Computed values

With r²SCAN, we obtain for CuGeF₆ (space group P2₁/c, no. 14) a magnetisation μ0M of 0.13 T.
With r2SCAN+U, we obtain for Na₂LiTiF₆ (space group P2₁/c, no. 14) a magnetisation μ0M of 0.10 T.
With r2SCAN+rVV10, we obtain for TlIn₂PaSe₄ (space group P2/m, no. 10) a magnetisation μ0M of 0.041 T and an electron spin polarisation at εF of 16 %.
Calculations on Ni₅Pt₄ (space group C2/m, no. 12) with r²SCAN yield a magnetisation μ0M of 0.58 T and an electron spin polarisation at εF of -72 %.